Diffusion of interstitial Co in orthorhombic Ni$_{2}$Si in Pnma (axes b < a < c) was studied in RPBE on r²SCAN geometries (remark: not checked against measurements), where its migration barrier (along [010]) equals 0.41 eV, its migration barrier (in all three dimensions) equals 0.52 eV, its solution energy at the highest saddle (against bulk Co) equals 3.40 eV, its energy of the true interstitial above the lowest form, where it takes a host atom's site equals 0.22 eV and its migration barrier as a true interstitial, never resting on a host atom's site equals 0.45 eV.